Simulation summary

At the HSE12 level, the (001) surface of K2TlBr3 in Immm (20.9 Å film) shows a computed band gap of 4.6 eV.

At the HSE06 level, Sb_Bi in RbInBiH in R3m (1 in 8) shows a computed widest gap near the Fermi level of 0.457 eV and a computed gap between filled and empty levels of 0.457 eV.

According to SevenNet-0 (machine-learned potential), MgPbSSe in P-6m2 has a formation energy of -0.8 eV/atom.

At the r2SCAN+SOC level, a neutral Si vacancy in Zr2Cu2GeSiSb2 in P-4m2 (32-atom cell) shows a density of states within about 0.4 eV of the Fermi level of 0.240 states/eV per atom.

According to r2SCAN, Hf_Re^0 (next to 6 Hf and 6 Re) in Hf9Re4O3 in P6_3/mmc (32-atom cell) has a mean outward shift of the defect site's first shell of neighbours of 0.033 Å and a largest shift of a host atom of 0.037 Å.

At the PBEsol level, V_Co^0 in Ti2WCo in P4/mmm (32-atom cell) shows a density of states within about 0.4 eV of the Fermi level of 0.921 states/eV per atom and a largest spin moment on one atom of 0.000 μB.

According to r2SCAN, Cs_Ba in BaY2O4 in Fd-3m (1 in 8) has a lattice constant a of 9.984 Å, a mean distance from the doped site to its 4 nearest neighbours of 2.664 Å and a change in volume per atom of 0.845 %.

According to r2SCAN, Zr3Cr2N5(100) surface in C2/m (17.5 Å film) has a net magnetic moment of 0.6 μB/atom.